{"formula": "Cl-terminated Si(001)-(2×1) stepped surface whose SB step edges are rebonded", "case": "reaction SiCl2(g) + Cl* → SiCl3* (insertion in a surface bond) at a surface Si atom that is rebonded to a step, 4.73 nm² simulation cell", "xc": "HSE06-D3(BJ)//r2SCAN+rVV10 with a ωB97M-V cluster correction", "remark": "not checked against measurements", "adsorption energy of the reactant before it reacts (negative values mean binding) [eV]": -0.56, "reaction energy ΔE, separated reactants → product [eV]": -1.87}
{"formula": "α-cristobalite SiO2(101) with 4.9 single silanols per nm²", "case": "reaction O-MoOCl3* + H2O → O-MoOCl2(OH)* + HCl (co-reactant's ligand exchange; following O-H* + MoOCl4 → O-MoOCl3* + HCl; the grafted Mo is bonded to one O of the surface), 1.63 nm² cell", "xc": "ωB97M-V//r2SCAN+rVV10", "remark": "not checked against measurements", "adsorption energy of the reactant before it reacts (negative values mean binding) [eV]": -0.89, "net reaction energy including product desorption, from separated reactants to separated products [eV]": 0.27, "overall reaction energy at the best site found, separated reactants to separated products [eV]": -0.15, "E(adsorbed products) − E(separated reactants), before desorption [eV]": -0.18, "energy of desorption of the gaseous product [eV]": 0.46}
{"formula": "H-terminated Si(001)-(2×1) except at the reaction site", "case": "reaction SiCl4(g) → SiCl3* + Cl* (dissociative adsorption) at neighbouring atoms of two dimers in one row (bare Ge and bare Ge), 2.36 nm² simulation cell", "xc": "r2SCAN+rVV10", "remark": "not checked against measurements", "adsorption energy of the reactant before it reacts (negative values mean binding) [eV]": -0.35, "reaction energy ΔE, separated reactants → product [eV]": -1.97}
{"formula": "β-Si3N4(0001) with 6.0 NH2 and 6.0 NH per nm²", "case": "etch step (*N)Si(OH)3 + H2O(g) → *NH + Si(OH)4(g) (H2O breaking the last Si-N back bond; once the site has reacted with 2 H2O), 1.50 nm² cell", "xc": "RPBE//r2SCAN+rVV10", "remark": "not checked against measurements", "ΔE_ads before reaction (negative if bound) [eV]": -0.15, "reaction energy ΔE = E(separated products) − E(separated reactants) [eV]": -0.88, "energy of the adsorbed products relative to the separated reactants, before desorption [eV]": -1.06, "ΔE_des of the gaseous product [eV]": 0.17}
{"formula": "hydrogen-terminated germanium (111) with one Ge-H bond per top-layer atom", "case": "etch step (*Ge)3GeH + H2O(g) → (*Ge)3Ge(OH) + H2(g) (H2O replacing H), lateral cell size: 1.25 nm²", "xc": "HSE06-D3(BJ)//r2SCAN+rVV10", "remark": "not checked against measurements", "ΔE_ads prior to reaction (< 0 when bound) [eV]": -0.13, "reaction energy ΔEr (free reactants → free products) [eV]": 0.11, "reaction energy ΔEr (free reactants to adsorbed products, desorption excluded) [eV]": 0.04, "desorption energy E_des of the volatile product [eV]": 0.07}
{"formula": "4H-SiC(000-1), otherwise H-terminated", "case": "reaction SiH3CH3(g) → SiH2CH3* + H* (dissociative adsorption) at two neighbouring top atoms (bare C and bare C), 0.98 nm² simulation cell", "xc": "r2SCAN+rVV10", "remark": "not checked against measurements", "adsorption energy of the reactant before it reacts (negative values mean binding) [eV]": -0.32, "reaction energy ΔE, separated reactants → product [eV]": -4.28}